Computed values

the transition state of the gas-phase protolysis Rh(acac)3 + HCl → Rh(acac)2Cl + Hacac, singlet path; Hacac: acetylacetone (enol), acac: acetylacetonate; ωB97X-D3(BJ); forming H–O bond length 1.04 Å; Mayer bond order between the bond-forming H and O atoms 0.69
precursor complex in the gas-phase formation of Si(CH<sub>3</sub>)(OSiH<sub>3</sub>)<sub>2</sub>(OSi(OCH<sub>3</sub>)<sub>2</sub>(CH<sub>2</sub>CH<sub>2</sub>CH<sub>3</sub>)) and CH<sub>3</sub>OH from Si(OCH<sub>3</sub>)<sub>3</sub>(CH<sub>2</sub>CH<sub>2</sub>CH<sub>3</sub>) and Si(OH)(CH<sub>3</sub>)(OSiH<sub>3</sub>)<sub>2</sub>, singlet; second reactant: a molecular model of a silanol beside a methyl; surface modeled: a low-k organosilicate; ωB97X-D3(BJ); H–O distance (bond formed in the reaction) 1.82 Å; Mayer bond index of the H-O bond that the reaction creates 0.04
the transition state of the gas-phase silylation Hf(CH3O)4 + SiH4 → Hf(CH3O)3(SiH3) + CH3OH, singlet path; ωB97X-D3(BJ); forming H–O bond length 1.16 Å; Mayer bond order between the bond-forming H and O atoms 0.49
the transition state of the gas-phase reaction Si(CH3)3(OCH3) + SiH3OH → Si(CH3)3(OSiH3) + CH3OH, singlet path; second reactant: a molecular model of a lone silanol, in its smallest model; surface modeled: silica; ωB97X-D3(BJ); forming H–O bond length 1.06 Å; Mayer bond order between the bond-forming H and O atoms 0.69